Simulation summary

Compound; Symmetry; Theory; Real dielectric function ε_1(633 nm); Imaginary relative permittivity (2nk) at 633 nm
NbVC; P3m1; r2SCAN; 7.8; 26
Y3Rh2IrIn3; P-62m, #189; r2SCAN; 0.84; 13
Au2Sb; C2/m; r2SCAN; -13; 22
LaPd2ZnGa; I-4m2, #119; r2SCAN; -10; 12
Ti5C4O; C2/m, #12; r2SCAN; 7.3; 9.7
Sr3In8Ga3; Immm, #71; r2SCAN; -6.0; 26
YRh3P; I4mm, #107; r2SCAN; -0.16; 22
ErNi2B2; C2/c, #15; r2SCAN; -1.3; 15
ZrTi2AgC; P4/mmm; r2SCAN; 8.2; 23
Hf4C3As; P63/mmc, #194; r2SCAN; 0.96; 11
MgPt2P; Pnma, #62; r2SCAN; 3.9; 12
CaBi; C2/m, #12; r²SCAN+rVV10; 14; 15